{"formula": "CuAgAu2In2Al2Te8", "sg": "C2, No. 5", "xc": "SCAN+rVV10", "remark": "doubtful: it includes the strain energy of another functional's geometry", "energy of mixing ΔE_mix (reference states: CuAuInAlTe4 and AgAuInAlTe4, both in space group I-4) [meV per atom]": 2.373}